First-principles data

r²SCAN run on SrMnCuAs₂ [I4̄m2, No. 119] finished: plasma frequency = 3.28 eV, Fermi velocity vF (rms) = 6.17 ×10⁵ m/s, ρ0λ product = 28.9 ×10⁻¹⁶ Ω m², minimum plasma frequency = 2.97 eV, largest intraband plasma frequency = 3.42 eV, resistivity × MFP along the best axis = 26.3 ×10⁻¹⁶ Ω m²
r²SCAN run on Y₂Zn₅In [Cmcm, No. 63] finished: plasma frequency = 3.22 eV, Fermi velocity vF (rms) = 3.98 ×10⁵ m/s, ρ0λ product = 20.8 ×10⁻¹⁶ Ω m², minimum plasma frequency = 2.41 eV, largest intraband plasma frequency = 3.99 eV, resistivity × MFP along the best axis = 14.0 ×10⁻¹⁶ Ω m²
r²SCAN run on Ta₄MoMn [P4/mmm, No. 123] finished: plasma frequency = 5.82 eV, Fermi velocity vF (rms) = 6.22 ×10⁵ m/s, ρ0λ product = 9.44 ×10⁻¹⁶ Ω m², minimum plasma frequency = 4.07 eV, largest intraband plasma frequency = 6.52 eV, resistivity × MFP along the best axis = 7.56 ×10⁻¹⁶ Ω m²
r²SCAN run on NbPdAuZn [P4mm] finished: plasma frequency = 5.48 eV, Fermi velocity vF (rms) = 6.11 ×10⁵ m/s, ρ0λ product = 10.6 ×10⁻¹⁶ Ω m², minimum plasma frequency = 3.85 eV, largest intraband plasma frequency = 6.13 eV, resistivity × MFP along the best axis = 8.78 ×10⁻¹⁶ Ω m²
r²SCAN run on Mn₂GeC [P6₃/mmc, No. 194] finished: plasma frequency = 1.44 eV, Fermi velocity vF (rms) = 2.72 ×10⁵ m/s, ρ0λ product = 68.9 ×10⁻¹⁶ Ω m², minimum plasma frequency = 1.42 eV, largest intraband plasma frequency = 1.48 eV, resistivity × MFP along the best axis = 59.6 ×10⁻¹⁶ Ω m²
r²SCAN run on Y6Rh5In [Immm] finished: plasma frequency = 4.51 eV, Fermi velocity vF (rms) = 5.46 ×10⁵ m/s, ρ0λ product = 13.9 ×10⁻¹⁶ Ω m², minimum plasma frequency = 4.43 eV, largest intraband plasma frequency = 4.65 eV, resistivity × MFP along the best axis = 13.6 ×10⁻¹⁶ Ω m²
r2SCAN+rVV10 run on HfPSe [P4/nmm, No. 129] finished: plasma frequency = 4.82 eV, Fermi velocity vF (rms) = 8.37 ×10⁵ m/s, ρ0λ product = 19.1 ×10⁻¹⁶ Ω m², minimum plasma frequency = 1.48 eV, largest intraband plasma frequency = 5.81 eV, resistivity × MFP along the best axis = 13.2 ×10⁻¹⁶ Ω m²
r²SCAN run on Pt5Ag4 [I4/mmm] finished: plasma frequency = 4.98 eV, Fermi velocity vF (rms) = 6.00 ×10⁵ m/s, ρ0λ product = 12.5 ×10⁻¹⁶ Ω m², minimum plasma frequency = 4.65 eV, largest intraband plasma frequency = 5.59 eV, resistivity × MFP along the best axis = 10.6 ×10⁻¹⁶ Ω m²
r²SCAN run on Sc₂Co₅SiB₂ [P4/mbm, No. 127] finished: plasma frequency = 2.69 eV, Fermi velocity vF (rms) = 3.38 ×10⁵ m/s, ρ0λ product = 26.4 ×10⁻¹⁶ Ω m², minimum plasma frequency = 2.06 eV, largest intraband plasma frequency = 3.64 eV, resistivity × MFP along the best axis = 16.6 ×10⁻¹⁶ Ω m²
r²SCAN run on Sm2Ni2In [Cmmm] finished: plasma frequency = 4.14 eV, Fermi velocity vF (rms) = 4.97 ×10⁵ m/s, ρ0λ product = 15.1 ×10⁻¹⁶ Ω m², minimum plasma frequency = 2.72 eV, largest intraband plasma frequency = 5.00 eV, resistivity × MFP along the best axis = 10.3 ×10⁻¹⁶ Ω m²
r²SCAN run on MoGa₃ [C2/m, No. 12] finished: plasma frequency = 0.51 eV, Fermi velocity vF (rms) = 2.46 ×10⁵ m/s, ρ0λ product = 554 ×10⁻¹⁶ Ω m², minimum plasma frequency = 0.42 eV, largest intraband plasma frequency = 0.62 eV, resistivity × MFP along the best axis = 437 ×10⁻¹⁶ Ω m²
r²SCAN run on URh₃B [Pm3̄m, No. 221] finished: plasma frequency = 2.72 eV, Fermi velocity vF (rms) = 2.34 ×10⁵ m/s, ρ0λ product = 19.7 ×10⁻¹⁶ Ω m², spin polarization of the current = 10 %